According to r²SCAN, the α-Na2UO4 (010) surface (top layer NaO, then O) has an average surface stress (f_xx + f_yy)/2 (positive in tension) of -0.2 N/m.
At the r²SCAN level, the L12 ScPd3 (111) surface (space group No. 221) (top layer ScPd3, then ScPd3) shows an average surface stress (f_xx + f_yy)/2 (positive in tension) of 1.2 N/m.